DFT results

| crystal | space group | case | functional | remark | result | experiment |
|---|---|---|---|---|---|---|
| WMoS4 | Cm | - | LDA | - | volume 17 Å³ per atom | - |
| MgHN | #40 | (110) slab, 8.8-Å-thick slab | r2SCAN | - | calculated band gap 2.6 eV | - |
| MgPt3 | Cmmm | neutral Mg-on-Pt antisite (next to 2 Mg and 10 Pt), 32-atom cell | HSE06 | - | density of states within about 0.4 eV of the Fermi level 0.476 states/eV per atom | - |
| TlGaSe2 | I4/mcm | (100) surface, 15.9 Å film | PBEsol | - | surface energy 0.2 J/m² | - |
| WNbHf₂C₄ | #12 | - | PBEsol | - | formation energy -0.7 eV per atom | - |
| Cs3RbPd2Se4 | Cm | - | SevenNet-l3i5+D3(BJ) (machine-learned potential) | - | bulk modulus 28 GPa | - |
| Ir2Rh3 | P-1 | - | BEEF-vdW | - | density of states within about 0.4 eV of the Fermi level 1.200 states/eV per atom | - |
| In₂Ca₄O | #141 | (110) slab, 8.6-Å-thick slab | r2SCAN+D3(BJ) | - | work function 2.8 eV | - |
| Ca4LaSe5 | I4/mmm | - | PBEsol | - | bulk modulus 57 GPa | - |
| In2SeS | P63mc | sheet, 1 layer | LDA | doubtful | electron affinity 4.9 eV | - |
| GeSe₂ | #122 | point defect C(Ge), 1 out of 10 | r2SCAN | - | substitution energy 3.3 eV | - |
| Ga₄ZnMn₅ | #123 | point defect Ge(Ga) (site 1 of 2), x_Ge = 25% | PBEsol+DMFT | - | largest lasting moment of a d shell in the paramagnet 2.643 μB; largest instantaneous moment of a d shell 3.010 μB | - |
| Si₅CGe₄ | #1 | point defect As(Ge) (site 4 of 4), 1 out of 12 | GFN1-xTB (tight binding) | doubtful: this method may have relaxed the cell to another structure than the given one | density of states within about 0.4 eV of the Fermi level 0.130 states/eV per atom | - |
| Bi2Se2Te | R3m | sheet, 1 layer | r2SCAN+D3(BJ) | - | cleavage energy 0.3 J/m² | - |
| Ti₂Mg₂SrO₇ | #44 | point defect Oᵢ (q = 0), calculated in a cell of 24 atoms | PBEsol | - | calculated widest gap near the Fermi level 2.183 eV; calculated gap between filled and empty levels 2.183 eV | - |
| Ba3SrNb2O9 | P-3m1 | - | LDA | doubtful: it includes the strain energy of another functional's geometry | formation energy -3.3 eV per atom | - |
| Pt₃Co | #221 | - | AM05 | - | density of states within about 0.4 eV of the Fermi level 1.393 states/eV per atom; spin polarisation near the Fermi level -46.46 %; largest spin moment on one atom 1.947 μB | ordered moment = 1.64 μB (Cu3Au type, for Co, atomically ordered) |
| PbCd2Se3 | C2/c | (010) surface, 12.3 Å film | r2SCAN | - | surface energy 0.3 J/m² | - |
| PbZrSr₂O₆ | #146 | - | PBEsol | - | mean electronic relative permittivity 5.045; long-wavelength refractive index (mean over directions) 2.246; birefringence (extraordinary less ordinary index) -0.038 | - |
| SrPtAu11 | P-1 | Ni substituting for Au (next to 11 Au, 1 Pt and 1 Sr), 1 in 22 | r2SCAN | doubtful: the result may have an error that comes from the set-up or the analysis | mean distance from the doped site to its 13 nearest neighbours 3.100 Å | - |
| CeS₂ | #129 | (100) slab, 12.0-Å-thick slab | SevenNet-0 (machine-learned potential) | - | surface energy 0.1 J/m² | - |
| CdSiP2 | I-42d | Ni substituting for Si, 1 in 8 | TM | doubtful: it includes the strain energy of another functional's geometry | substitution energy 2.1 eV | - |
| Zr6SiSb2 | P-62m | - | r2SCAN | - | formation energy -0.8 eV per atom | - |
| TaSe₂ | #8 | point defect Si(Se) (site 1 of 2), 1 out of 24 | PET-OMat-S (machine-learned potential) | doubtful: it includes the strain energy of another functional's geometry | substitution energy 2.5 eV | - |